At the r2SCAN ΔSCF level, a Zn atom (neighbours O at 1.89, 1.89 and 1.91 Å; nearest metal Ga at 2.99 Å; 2.59 Å from the defect) at an O vacancy (charge +2; the missing O was bonded to 2 In and 1 Zn; nearest metals In at 2.2 Å, In at 2.4 Å, Zn at 2.6 Å, Zn at 3.7 Å and Zn at 3.7 Å) in low-density a-InGaZnO4 (ρ = 5.53 g/cm³) (remark: not checked against measurements; a learned potential made the glass; without the cell's charged background, about 0.2 eV higher per unit of positive charge) shows a zinc 2p core-level binding energy minus its mean value in the film without defects of 0.76 eV.